Task: estimate the r²SCAN+SOC result for Rh3Al (space group P63/mmc) (on the lattice of Rh3In).
Answer: N(E) within ~0.2 eV of EF 0.794 states/eV per atom

Task: estimate the GGA-PBEsol result for PtAl6 (space group C2/m, #12).
Answer: N(E) within ~0.2 eV of EF 0.343 states/eV per atom

Task: estimate the r²SCAN result for LiAgRuH6 (space group P-6m2).
Answer: N(E) within ~0.2 eV of EF 0.289 states/eV per atom

Task: estimate the HSE result for Y2TiInN (space group P4/mmm, #123) (lattice fixed to that of Y2HfInN).
Answer: N(E) within ~0.2 eV of EF 0.317 states/eV per atom, spin polarisation near the Fermi level 34.77 % and maximum site-projected spin moment 1.105 Bohr magnetons

Q: What does LAK give for W2MoSi (space group P42/mmc, #131) (lattice fixed to that of V2MoSi)?
A: The N(E) within ~0.2 eV of EF is 0.375 states/eV per atom.

Task: estimate the MS-B86bl result for Ir2Zn3 (space group R-3m, #166).
Answer: N(E) within ~0.2 eV of EF 0.898 states/eV per atom

Task: estimate the LAK result for cubic perovskite BaMoO3 (space group Pm-3m, #221).
Answer: N(E) within ~0.2 eV of EF 0.420 states/eV per atom

Task: estimate the WC result for InAl2Sn (space group Fm-3m, #225) (lattice fixed to that of InGa2Sn) (remark: doubtful).
Answer: N(E) within ~0.2 eV of EF 0.448 states/eV per atom and Fermi-surface average of vF 12.00 10⁵ m/s